DFT results

amorphous GeSe2 network, reaction Se-Se + HBr → Se-Br + H-Se of one molecule with one Se-Se bond, at one 2.36 Å bond picked as typical, with the attacked Se bonded to 1 Ge and 1 Se, and the leaving Se to 1 Se and 1 Ge at an angle of 101° to the bond, at the transition state by r2SCAN+rVV10 (remark: a learned potential made the glass; other bonds change too) => net charge on the attacked Se by Bader partitioning -0.12 e, Bader charge of the leaving selenium -0.27 e, net atomic charge of the molecule's Br from Bader analysis -0.51 e, AIM charge on the hydrogen atom being transferred 0.08 e
amorphous As2Se3 network, reaction Se-Se + HCl → Se-Cl + H-Se of one molecule with one Se-Se bond, at one 2.36 Å bond picked for a low transition state, with the attacked Se bonded to 1 Se and 1 As, and the leaving Se to 1 Se and 1 As at an angle of 99° to the bond, with the molecule beside it, before it reacts by r2SCAN+rVV10 (remark: a learned potential made the glass) => net charge on the attacked Se by Bader partitioning -0.16 e, Bader charge of the leaving selenium -0.13 e, net atomic charge of the molecule's Cl from Bader analysis -0.43 e, AIM charge on the hydrogen atom being transferred 0.32 e